r²SCAN on HSE06 geometries predicts that a nitrogen–nitrogen defect pair (N_O–N_O) in bixbyite Y2O3 (defect charge -1, electron spin 1/2, point symmetry ~C2) (remark: this charge is never the stable one) has an integrated spin density summed over all N sites of 0.92 electrons, an integrated spin density summed over all O sites of 0.05 electrons and an integrated spin density summed over all Y sites of 0.02 electrons.

DFT-HSE06 gives Pd on Si's site in β-Si3N4 (P63/m) (charge -2, spin 1, about Cs symmetry) an integrated spin density summed over all N sites of 0.66 electrons, an integrated spin density summed over all Pd sites of 1.26 electrons and an integrated spin density summed over all Si sites of 0.08 electrons.